Computed values

SnMnSr2O6 [P4/mmm]
functional: r²SCAN+U
electron density-of-states effective mass: 1.3 m_0
conduction band effective density of states Nc at 300 K: 3.5e+19 cm⁻³
ΔE to next CB (same spin): 0.72 eV
effective mass of a hole (m*h): 1.7 m_0
mh* (DOS): 4.6 m_0
300 K effective density of valence-band states NV: 2.5e+20 cm⁻³

NH4Zn4(NH3)(PO4)3 [P-1]
functional: r²SCAN
electron density-of-states effective mass: 0.49 m_0
conduction band effective density of states Nc at 300 K: 8.6e+18 cm⁻³
energy separation between the two lowest conduction bands: 0.51 eV
effective mass of a hole (m*h): 13 m_0
mh* (DOS): 8.4 m_0
300 K effective density of valence-band states NV: 6.1e+20 cm⁻³